Within DFT (r2SCAN), Ti substituting for Sc at the coincidence interface of Al3Sc(111) with Ti(0001) (one solute atom per 0.87 nm², matched at 1:4 surface cells, rotated by 0°, Ti strained by -1.6% and -1.6%) (remark: not checked against measurements; an idealized interface, with no sites tried inside the Ti; the conductor would break within itself first) is found to have a free surface segregation energy, bulk Al₃Sc substitutional site → Al₃Sc fracture surface (negative when surface-bound) of -0.23 eV.
S substituting for Al at the coincidence interface of Al₃Sc(111) with N-terminated wurtzite AlN(0001̄) (one solute atom per 1.16 nm², matched at 4:13 surface cells, rotated by 13.9°, AlN strained by 3.2% and 3.2%) was studied in DFT (r2SCAN) (remark: not checked against measurements; an idealized interface, with no sites tried inside the AlN; the conductor would break within itself first; the fracture surfaces are metastable), where its free surface segregation energy, bulk Al₃Sc substitutional site → Al₃Sc fracture surface (negative when surface-bound) equals -3.22 eV.
P substituting for Sc at the coincidence interface of Al3Sc(111) with Si-terminated 3C-SiC(111) (one solute atom per 1.16 nm², matched at 4:13 surface cells, rotated by 13.9°, SiC strained by 4.1% and 4.1%) was studied in DFT (r2SCAN) (remark: not checked against measurements; an idealized interface, with no sites tried inside the SiC; the conductor would break within itself first; includes a transfer of charge that parted faces wouldn't have), where its surface segregation energy from a substitutional site in bulk Al₃Sc to the SiC fracture surface (negative if favorable) equals -2.12 eV.